Calculated properties

cubic SrTiO₃ (Pm-3m) doped with W on 6.25% of the Ti sites (1.0×10²¹ cm⁻³) (periodically repeated neutral dopants, lattice constants fixed at the undoped r2SCAN values, no SOC) was studied in DFT-r2SCAN (remark: not checked against measurements), where its root-mean-square matrix element for electron scattering by dopants, multiplied by the cell volume, at wavevector transfer 0.80 Å⁻¹ and 0.09 eV from the band edge equals 85 eV Å³. Within HSE06 on r²SCAN geometries, InAs (F-43m) with a substitutional nitrogen concentration of 1.1×10²¹ cm⁻³ (6.25% of the arsenic sublattice) (neutral dopants in a periodic supercell, lattice constants fixed at the undoped r2SCAN+rVV10 values, without SOC) (remark: not checked against measurements; the doped cell's gap is inverted; the doped cell is a semimetal) is found to have a root-mean-square matrix element for electron scattering by dopants, multiplied by the cell volume, at wavevector transfer 1.03 Å⁻¹ and 1.19 eV from the band edge of 120 eV Å³. Within TASK on r²SCAN+rVV10 geometries, 2H-MoSe₂ (P63/mmc) substitutionally doped with tungsten to 6.7×10²⁰ cm⁻³ (4.17% of the molybdenum sites) (layered bulk, neutral dopants in a periodic supercell, undoped r2SCAN+rVV10 lattice parameters, without SOC) (remark: not checked against measurements) is found to have a root-mean-square matrix element for electron scattering by dopants, multiplied by the cell volume, at wavevector transfer 0.63 Å⁻¹ and 0.01 eV from the band edge of 5 eV Å³. Within HSE06 on r²SCAN geometries, P42/mnm SnO₂ with [I_O] = 1.1×10²¹ cm⁻³ (2.08% of O sites) (neutral dopants in periodic images, cell of undoped host at r2SCAN, C_s, no SOC) (remark: not checked against measurements; another form is close in energy, and other methods may prefer it) is found to have a root-mean-square matrix element for electron scattering by dopants, multiplied by the cell volume, at wavevector transfer 0.65 Å⁻¹ and 1.50 eV from the band edge of 120 eV Å³. GaAlAs2 (P-4m2) with S on 3.12% of the As sites (6.8×10²⁰ cm⁻³) (ordered alloy, periodic array of neutral dopants, at the undoped r2SCAN lattice, no spin-orbit coupling) was studied in LAK on r²SCAN geometries (remark: not checked against measurements), where its root-mean-square matrix element for electron scattering by dopants, multiplied by the cell volume, at wavevector transfer 1.11 Å⁻¹ and 0.00 eV from the band edge equals 100 eV Å³. Within LAK on r²SCAN geometries, InAlP₂:Te (space group P-4m2) with Te substituting 1.56% of P, [Te_P] = 3.4×10²⁰ cm⁻³ (neutral dopants arranged periodically in an ordered alloy, fixed undoped r2SCAN cell, without spin-orbit interaction) (remark: not checked against measurements) is found to have a root-mean-square matrix element for electron scattering by dopants, multiplied by the cell volume, at wavevector transfer 1.11 Å⁻¹ and 0.14 eV from the band edge of 98 eV Å³. InGaZnO4 (R3m) with Sc on 6.25% of the Ga sites (7.7×10²⁰ cm⁻³) (crystal with Ga and Zn in separate layers, periodic array of neutral dopants, at the undoped r2SCAN lattice, no spin-orbit coupling) was studied in DFT-r2SCAN (remark: not checked against measurements), where its root-mean-square matrix element for electron scattering by dopants, multiplied by the cell volume, at wavevector transfer 0.60 Å⁻¹ and 1.09 eV from the band edge equals 56 eV Å³. Within LAK on r²SCAN geometries, Ti-substituted rutile GeO₂ (P42/mnm) ([Ti] = 1.5×10²¹ cm⁻³, 4.17% of Ge sites) (periodically repeated neutral dopants, lattice constants fixed at the undoped r2SCAN values, no SOC) (remark: not checked against measurements) is found to have a root-mean-square matrix element for electron scattering by dopants, multiplied by the cell volume, at wavevector transfer 0.73 Å⁻¹ and 1.54 eV from the band edge of 47 eV Å³.